{"compound": "BaCuSeF", "space_group": "P4/nmm", "method": "rev-vdW-DF2", "formation energy [eV per atom]": -2.12}